[DFT (r2SCAN)] Ta5Nb2W [Pbam]: width of the hyperbolic region = 0.00 eV, mean imaginary dielectric constant ε₂ due to interband transitions at wavelengths of 800 to 2500 nm = 60
[DFT (r2SCAN)] Ca2RuO4 [I4/mmm]: width of the hyperbolic region = 0.89 eV, mean imaginary dielectric constant ε₂ due to interband transitions at wavelengths of 800 to 2500 nm = 0.27